Simulation summary

RPBE+D3 predicts that Sr3AsCl3 (space group Pm-3m) (on the lattice of Sr3PCl3) has a calculated band gap of 1.8 eV. HSE06@PBE gives BaPbSn₂O₆ (space group Amm2) (biaxial ε∥ = +2%, (001) plane) a calculated band gap of 1.8 eV.